DFT results

crystal  space group  case  functional  remark  result
an isolated pair of neutral N and Mo atoms  -  lowest electronic state found, head-on collision, by centre-of-mass energy  scalar-relativistic r²SCAN  not checked against measurements  internuclear separation at closest approach for E = 1 eV 1.278 Å; internuclear separation at closest approach for E = 3 eV 1.240 Å; internuclear separation at closest approach for E = 10 eV 1.148 Å; internuclear separation at closest approach for E = 30 eV 1.008 Å; internuclear separation at closest approach for E = 100 eV 0.817 Å; internuclear separation at closest approach for E = 300 eV 0.627 Å
S solute at the Σ9 (221)[1-10] STGB in fcc Ir  -  solute concentration per unit boundary area: 1.13 nm⁻²  RPBE  the same calculation in r2SCAN missed its lab check  energy change on moving the solute from its most stable bulk Ir site to the most stable segregation site (negative if bound) -1.37 eV
clean (110) surface of tungsten  -  reaction Ru(EtCp)2 → Ru(EtCp)* + EtCp* (Ru(EtCp)2 = bis(ethylcyclopentadienyl)ruthenium) at a full inhibitor layer of trimethoxy(propyl)silane (bound by Si(nPr)(OMe)3 → SiC5H13O2* + CH2O* + ½ H2; 2.0 per nm²), supercell area 1.48 nm², p_gas = 10 Pa  transition-state theory on rev-vdW-DF2//r²SCAN+rVV10  not checked against measurements; a structure isn't fully relaxed; from a constrained structure, not a true saddle; includes a rearrangement of the surface; the final products' energy is unknown; the inhibitors move aside, over an unknown barrier; with estimated vibrations  log10(r_net / s⁻¹) per site at 150 °C, competing reactions neglected -40.6; log10(r_net / s⁻¹) per site at 250 °C, competing reactions neglected -33.2; log10(r_net / s⁻¹) per site at 350 °C, competing reactions neglected -28.1
gas-phase reaction TiBr4 → TiBr3 + Br  -  -  r²SCAN+rVV10//PBE0-D3(BJ)  not checked against measurements  enthalpy of reaction at 298 K 341.6 kJ/mol
the reaction Rh(cod)Cp(g) + 35/2 H2(g) → Rh(s) + 13 CH4(g)  -  cod: 1,5-cyclooctadiene  r²SCAN+rVV10//rev-vdW-DF2  this method missed its lab check, putting depositions too far uphill  electronic contribution to the reaction energy -15.61 eV; thermodynamic driving force as ΔG of reaction at 200 °C, each gas at 1 bar -10.92 eV; thermodynamic driving force as ΔG of reaction at 300 °C, each gas at 1 bar -10.47 eV; thermodynamic driving force as ΔG of reaction at 400 °C, each gas at 1 bar -9.96 eV
wet chemical oxidation of the Si-Si bond in silicon (cluster model SiH2(OH)-SiH2F) by aqueous HO2⁻  -  multistep oxidation in 1 M etchant with 3 extra explicit solvent waters  DLPNO-CCSD(T)/CBS//B3LYP-D4 plus ωB97M-V/SMD solvation  this method missed its lab check  maximum Gibbs energy rise from the reactants or any minimum to a later transition state at 25 °C 29.5 kJ/mol; per-bond log10 TST rate (rate in s⁻¹) for 1 M etchant at T = 25 °C 7.6
V_O + F near the interface of a-SiO2 on a-InGaZnO4 (model 2)  -  0.5 Å into the a-InGaZnO4 from interface 1  r2SCAN  one site in one model; includes a wider rearrangement of the stack; a lower structure may be missing; not checked against measurements  binding energy of F relative to a free F atom (positive if bound), Fermi level at the VBM of amorphous InGaZnO4 4.30 eV; F binding energy with E_F at midgap of a-InGaZnO4 (free-atom reference, positive = bound) 5.06 eV; binding energy E_b referenced to an isolated F atom, positive for a bound state, for the Fermi level at the conduction band minimum of amorphous InGaZnO4 5.81 eV
clean (110) surface of molybdenum  -  bis(acetylacetonato)dioxomolybdenum adsorbed on a full inhibitor layer of acetic acid (bound by AcOH → C2H3O* + O* + ½ H2; 3.9 per nm²), A = 1.54 nm² per cell  rev-vdW-DF2//r²SCAN+rVV10  not checked against measurements  E_ads of the molecule (negative = bound) -2.30 eV
diamond cubic Si  Fd-3m, cubic  nearest-neighbor Ge_Si–Fe_i pair, charge +1, spin 3/2, about Cs symmetry, nucleus: Si with 4 Si at 2.36 to 2.42 Å and 1 Fe at 2.71 Å, 2.71 Å from the atom with the most spin, mean of 2 alike  HSE06  the isotropic part lacks core polarization  weakest principal silicon-29 hyperfine coupling -4.68 MHz; median-magnitude eigenvalue of A(²⁹Si) -5.50 MHz; largest-magnitude principal value of the ²⁹Si hyperfine tensor -7.86 MHz
conversion of adsorbed Ru(CH3)Cl3 and adsorbed hydrogen into adsorbed RuCl3 and adsorbed CH4 on Ru(0001)  -  -  harmonic transition-state theory on r²SCAN+rVV10//rev-vdW-DF2  the same calculation in rev-vdW-DF2 missed its lab check on barriers; the saddle is only one stage's, and another may be higher; DFT didn't follow the whole path  log10 k_fwd (s⁻¹ per site, unit coverages) at 200 °C 5.0; log10 k_fwd (s⁻¹ per site, unit coverages) at 300 °C 6.5; log10 k_fwd (s⁻¹ per site, unit coverages) at 400 °C 7.5; log10 of the reverse rate constant in s⁻¹ at 300 °C, per site at unit coverages 10.5
PH + O⁻ channel of DEA to gaseous P(O)H  -  -  ωB97M-V//ωB97X-D3(BJ)  not checked against measurements  0 K thermochemical limit for the reaction 4.47 eV
tantalum nitride (Ta4N5)  I4/m, tetragonal  Al_N defect, energetically preferred site among the inequivalent ones  r2SCAN  not checked against measurements  solution energy of Al relative to bulk Al and N2 3.06 eV
isolated neutral Nb–Nb atom pair  -  spin treatment: unrestricted, state: lowest found  scalar-relativistic r²SCAN  -  ⟨S²⟩ at 1.3 Å 0.00; ⟨S²⟩ at 1.4 Å 0.00; ⟨S²⟩ at 1.5 Å 0.00; ⟨S²⟩ at 1.6 Å 0.00; ⟨S²⟩ at 1.8 Å 2.00; ⟨S²⟩ at 2 Å 1.19
isolated system of one neutral nitrogen atom and one neutral calcium atom  -  lowest electronic state identified  scalar-relativistic r²SCAN  the basis may hold a barely bound electron too tightly  E(HOMO) at a distance of 0.5 Å -0.71 eV
wurtzite BeO  P63mc, hexagonal  Cu_i defect, μ_i = μ_i(pure element) for every species  HSE06  a lower state may be missing; not checked against measurements  formation energy for E_F in the middle of the band gap 7.86 eV; thermodynamically stable charge state at E_F = E_VBM + E_g/2 1 e; formation energy (charge +3, Fermi level at VBM) 0.85 eV; formation energy (charge +2, Fermi level at VBM) 0.96 eV; formation energy (charge +1, Fermi level at VBM) 3.07 eV; formation energy (charge -1, Fermi level at VBM) 17.72 eV
isolated system of one neutral nickel atom and one neutral rhodium atom  -  lowest electronic state identified  scalar-relativistic r²SCAN  -  E(HOMO) at a distance of 1.3 Å -3.52 eV; E(HOMO) at a distance of 1.4 Å -3.62 eV; E(HOMO) at a distance of 1.5 Å -4.01 eV; E(HOMO) at a distance of 1.6 Å -4.27 eV; E(HOMO) at a distance of 1.8 Å -4.11 eV; E(HOMO) at a distance of 2 Å -4.30 eV
Sr-doped polar orthorhombic Hf0.5Zr0.5O2 (Pca2₁) with Sr on 3.12% of cation sites and charge-compensating vacancies on 1.56% of O sites  -  (001) layer strained biaxially by +1%, random alloy modelled by a single Zr16Hf15SrO63 SQS, no domain walls, long axis as 1 and polarization direction as 3, fluorite taken as the nonpolar reference  PBEsol  not checked against measurements  33 component of the piezoelectric stress tensor e -1.67 C/m²; 31 component of the piezoelectric stress tensor e -1.93 C/m²; 32 component of the piezoelectric stress tensor e -1.73 C/m²; 15 component of the piezoelectric stress tensor e -0.38 C/m²; 24 component of the piezoelectric stress tensor e 0.57 C/m²
the gas-phase dissociation PBr2 → PBr + Br  -  -  r²SCAN-D4//ωB97X-D3(BJ)  not checked against measurements  dissociation energy at 0 K 2.77 eV
BN  F-43m, cubic  γ-line for a rigid shift of 1/2[1-10] on the (111) plane, shuffle-type slip plane  LDA on r²SCAN geometries  not checked against measurements  unstable stacking-fault energy, also relaxed sideways 6836 mJ/m²
H-covered (11-20) surface of 4H-SiC  -  neutral B atom on C's site, A = 1.07 nm² per surface cell  r²SCAN+rVV10  -  mean bond distance from B in the top atomic layer to neighbouring host atoms 2.01 Å; mean B–host bond length d_avg at a site in the second atomic layer 1.96 Å; mean B–host bond distance with B in the 3rd atomic layer 1.95 Å; mean length of the B atom's bonds to the host (in the fourth atomic layer) 1.94 Å; mean length of the B atom's bonds to the host (in the fifth atomic layer) 1.94 Å; mean length of the B atom's bonds to the host (in the top atomic layer, without that site's H) 1.95 Å
β-Si3N4  P63/m, hexagonal  N_i defect, charge -2, spin 1/2, about C1 symmetry, nucleus: Si with 5 N at 1.77 to 1.86 Å, 1.79 Å from the atom with the most spin  r²SCAN on HSE06 geometries  this charge is never the stable one; the isotropic part lacks core polarization  isotropic ²⁹Si hyperfine parameter A_iso 36.4 MHz; ²⁹Si anisotropic hyperfine parameter b (with A∥ = a + 2b) -3.39 MHz
dissociative (e,2e) ionization of gas-phase Sn(NH2) to NH2⁺ and neutral Sn  -  -  ωB97M-V//ωB97X-D3(BJ)  not checked against measurements; an atom's spin-orbit lowering may be too small  0 K thermochemical limit for the reaction 14.13 eV
gaseous AlH2(iBu)⁻  -  doublet, anion of: dihydrido(isobutyl)aluminium  ωB97X-D3(BJ)  -  zero-point energy 3.610 eV
amorphous indium gallium zinc oxide with an atomic ratio of In:Ga:Zn = 5:1:6  -  Zn atom (neighbours O at 1.89, 1.96 and 2.06 Å; H at 1.63 Å; nearest metal Zn at 2.79 Å; 1.63 Å from the defect) at interstitial H (charge 0; as H on metal; nearest metals Zn at 1.6 Å, Zn at 1.8 Å, Zn at 2.4 Å, Zn at 3.2 Å and Zn at 3.3 Å)  HSE06 on r²SCAN geometries  a learned potential made the glass; the structure isn't a minimum in HSE06; this form is never the stable one in HSE06  s-projected atomic spin population (PAW sphere) 0.009 electrons; spin-up minus spin-down p occupancy of the atom's PAW sphere 0.029 electrons; d-orbital spin population in the atom's PAW sphere 0.022 electrons